Computed values

potassium yttrium tetrafluoride (KYF$_{4}$) (R$\bar{3}$m), (11$\bar{2}$0) face, 4.0 Å film by HSE06@PBE -> ionization potential 9.62 eV
(100) AlScYN$_{3}$ surface (C2/m), 9.6 Å film by LDA -> ionization potential 3.51 eV